Simulation summary

formula & system & method & remark & initial-state O 1s binding-energy shift (relative to its element's mean in the defect-free film) [eV] & initial-state O 1s binding-energy shift (relative to the same atom without the defect) [eV] \\
\hline
amorphous InGaZnO$_{4}$ cooled from the melt at 270 K/ps & O atom (bonded to 3 Ga and 1 Zn; to 2 Ga and 1 Zn without the defect; 2.48 Å from the defect) at interstitial H (charge -1; as H on metal; nearest metals Ga at 1.7 Å, In at 2.0 Å, In at 2.7 Å, Ga at 3.1 Å and Ga at 3.1 Å) & r2SCAN & not checked against measurements; a learned potential made the glass; usually not the lowest form at this charge; without the cell's charged background, about 0.2 eV higher per unit of positive charge; with the core hole its sign may differ & 0.40 & -0.17 \\